DFT results

Compound	Symmetry	Functional	Total magnetic moment per atom [μ_B/atom]
Li₂AgNp₃S₈	No. 160	DFT (r2SCAN)	0.57
ZnMn(CO₃)₂	No. 148	r²SCAN+U	0.00
RaFeN₃	No. 63	DFT (r2SCAN)	0.00
NiVTe	No. 164	r²SCAN+rVV10	0.04